{"formula": "Cd2Be", "sg": "Amm2, #38", "xc": "PBE", "mass per unit volume [g cm⁻³]": 6.690, "average nearest-neighbor distance [Å]": 2.581, "lattice parameter a [Å]": 4.206, "unit-cell parameter b [Å]": 2.843, "cell length c [Å]": 19.42, "average distance from the Cd site to its 12 nearest neighbors [Å]": 3.126}